## BiIn in Pmmn, biaxially strained by -1% in the (001) plane
DFT (PBEsol) results
density of states at the Fermi level: 0.440 states/eV per atom
energy relative to the unstrained cell: 1.863 meV/atom
mean in-plane stress, positive in tension: -0.977 GPa

## ZrNbPb2O6 in P4/mmm
SCAN results
density of states at the Fermi level: 0.430 states/eV per atom

## MoCrCN in P3m1, biaxially strained by +2% in the (0001) plane
PBE+rVV10L results
density of states at the Fermi level: 0.679 states/eV per atom
mean Fermi velocity: 2.262 10⁵ m/s
spin polarisation near the Fermi level: 44.67 %
largest spin moment on one atom: 1.088 μB

## rhombohedral V2O3, pressurized to 15 GPa
DFT (PBEsol) results
density of states at the Fermi level: 0.296 states/eV per atom
spin polarisation near the Fermi level: 2.28 %

## NiCoSi4 in R-3m, +1.5% strain along [11-20], no Poisson relaxation
r2SCAN meta-GGA results
density of states at the Fermi level: 0.186 states/eV per atom

## Co2AsBr in P3m1, pressurized to 4 GPa
DFT-LDA results
density of states at the Fermi level: 0.606 states/eV per atom
mean Fermi velocity: 2.346 10⁵ m/s
spin polarisation near the Fermi level: -22.03 %
largest spin moment on one atom: 1.448 μB

## Pb8HgAu in C222
DFT (PBE) results
remark: doubtful
density of states at the Fermi level: 0.388 states/eV per atom

## rocksalt HfN
r²SCAN+rVV10 results
density of states at the Fermi level: 0.295 states/eV per atom
mean Fermi velocity: 11.26 10⁵ m/s

## NiIrSi in F-43m
DFT-LDA results
density of states at the Fermi level: 0.717 states/eV per atom
mean Fermi velocity: 4.031 10⁵ m/s

## NiPtGeSi in Pmn2_1
r²SCAN+rVV10 results
density of states at the Fermi level: 0.285 states/eV per atom

## Ti2Se3Te in P3m1, -1% biaxial strain in the (0001) plane
PBE+D3(BJ) results
density of states at the Fermi level: 0.489 states/eV per atom
energy relative to the unstrained cell: 1.670 meV/atom
mean in-plane stress, positive in tension: -1.059 GPa

## Cs2HgBiF6 in Fm-3m, at 3 GPa
DFT (PBE) results
density of states at the Fermi level: 0.334 states/eV per atom

## MnSiS3, two-dimensional crystal
rev-vdW-DF2 results
density of states at the Fermi level: 0.428 states/eV per atom
spin polarisation near the Fermi level: -41.62 %
largest spin moment on one atom: 2.400 μB

## ZrNbC2 in R-3m, +1.5% uniaxial strain along [0001]
optB88-vdW results
density of states at the Fermi level: 0.346 states/eV per atom
mean Fermi velocity: 6.518 10⁵ m/s

## GaInSbAs in R3m
r2SCAN meta-GGA results
density of states at the Fermi level: 0.065 states/eV per atom

## MoN in P6_3/mmc, +2% (0001) biaxial strain, out-of-plane dimension fixed
DFT (PBEsol) results
density of states at the Fermi level: 0.407 states/eV per atom
energy relative to the unstrained cell: 19.55 meV/atom
mean in-plane stress, positive in tension: 15.75 GPa

## WZrC2 in P4/mmm
DFT-LDA results
density of states at the Fermi level: 0.355 states/eV per atom
mean Fermi velocity: 7.550 10⁵ m/s

## WReS2Se2 in P-6m2, at 6 GPa
PBE+D3(BJ) results
remark: doubtful
density of states at the Fermi level: 0.457 states/eV per atom

## SnTiSe4 in P2/m, with the lattice vectors of ZrSnSe4
r2SCAN meta-GGA results
density of states at the Fermi level: 0.233 states/eV per atom

## VN in P4/nmm, pressurized to 8 GPa
vdW-DF-cx results
density of states at the Fermi level: 0.742 states/eV per atom
mean Fermi velocity: 4.655 10⁵ m/s

## InCd in R-3m
DFT (PBE) results
density of states at the Fermi level: 0.425 states/eV per atom
mean Fermi velocity: 15.58 10⁵ m/s
energy relative to the Cmmm structure: -3.18 meV/atom

## ZnFeTe2 in R3m
DFT (PBE) results
remark: not the ground state
density of states at the Fermi level: 1.702 states/eV per atom
mean Fermi velocity: 1.234 10⁵ m/s
spin polarisation near the Fermi level: -82.86 %
largest spin moment on one atom: 3.094 μB

## La2O2In2Se3S, two-dimensional crystal
revPBE+D3(BJ) results
density of states at the Fermi level: 0.267 states/eV per atom

## Cr2ZrN3 in Immm
r²SCAN+rVV10 results
density of states at the Fermi level: 0.186 states/eV per atom
spin polarisation near the Fermi level: -20.71 %
largest spin moment on one atom: 2.348 μB

## PbSiGe2 in P3m1
PW91 results
density of states at the Fermi level: 0.231 states/eV per atom
mean Fermi velocity: 4.162 10⁵ m/s

## Pt in Fm-3m, -1.2% biaxial strain in the (111) plane
BLYP results
density of states at the Fermi level: 2.201 states/eV per atom
mean Fermi velocity: 3.653 10⁵ m/s
energy relative to the unstrained cell: 2.344 meV/atom
mean in-plane stress, positive in tension: -2.574 GPa

## Cd2YSi2 in P-3m1, with the lattice vectors of YAl2Si2
DFT (PBE) results
density of states at the Fermi level: 0.333 states/eV per atom

## Co3Fe in Pm-3m
revPBE results
density of states at the Fermi level: 0.952 states/eV per atom
mean Fermi velocity: 3.338 10⁵ m/s
spin polarisation near the Fermi level: -67.68 %
largest spin moment on one atom: 2.677 μB

## SrZrSi2 in Amm2
r2SCAN meta-GGA results
density of states at the Fermi level: 0.459 states/eV per atom
mean Fermi velocity: 4.378 10⁵ m/s

## CoB in Cmcm, uniaxially strained by -1.2% along [100]
DFT (PBEsol) results
density of states at the Fermi level: 0.338 states/eV per atom
mean Fermi velocity: 3.264 10⁵ m/s

## MoTi in Cmmm, pressurized to 16 GPa
DFT-LDA results
density of states at the Fermi level: 0.932 states/eV per atom
mean Fermi velocity: 5.598 10⁵ m/s

## BiVSe4 in P-6m2
PBE+D3(BJ) results
density of states at the Fermi level: 0.453 states/eV per atom
spin polarisation near the Fermi level: 7.44 %
largest spin moment on one atom: 1.008 μB